Simulation summary

At the r2SCAN+rVV10 level, the reaction O-H* + RuO4 → O-RuO3(OH)* at a full inhibitor layer of 2,2,6,6-tetramethyl-3,5-heptanedione (enol) (bound by Hthd + OH* → C11H19O2* + H2O; 1.4 per nm²) on a-SiO2 (4.1 OH/nm²) (supercell area of 1.45 nm²) (remark: not checked against measurements; one patch of a glass that a learned potential made; the reference layer relaxed to a lower form; the slab has a lower form) shows an apparent activation energy relative to the separated reactants of 0.98 eV, a ΔE‡ (from the adsorbed state) of 1.49 eV, an inhibitor-induced shift in transition-state energy (inhibited minus uninhibited surface, each at its best site) of 0.34 eV and an adsorbed-product state energy with respect to the isolated reactants of 0.57 eV.